formula, space group, system, experimental value, theory, remark, result
ordered Mo0.25W0.75Te2, "Pm, no. 6", -, -, PBE+D3(BJ), -, a 6.285 Å; lattice parameter b 3.489 Å; cell parameter along the c axis 13.47 Å; interaxial angle β in the conventional cell 93.56 °
SrSnP, -, "(001) film, about 9 Å thick (on the ordered crystal's own axes)", -, PBEsol, -, a 4.319 Å; average distance from each atom to its closest neighbor 2.620 Å; out-of-plane distance between the outermost atoms 7.794 Å
Ta2O5, Pmmn, "(010) surface, 6.5 Å film", Ta2O5 (phase not stated): electron affinity = 3.3 eV, r2SCAN, -, electron affinity 3.50 eV
rock-salt hafnium monocarbide (110) surface, "Fm-3m, no. 225", d_slab = 8.2 Å, "HfC (phase not stated): mean surface energy = 1.825 J/m² (1773 K, multiphase equilibrium)", WC, doubtful: it includes the strain energy of another functional's geometry, surface energy 3.85 J/m2